First-principles data

Formula & Space group & System & Method & Ground-state partial charge on fluorine from Bader analysis [e] \\
\hline
monoclinic HfO2 & P21/c & interstitial F, charge -1, atom: F with 3 Hf at 2.14 to 2.46 Å and 6 O at 2.25 to 2.58 Å, part of the defect & r2SCAN meta-GGA & -0.79 \\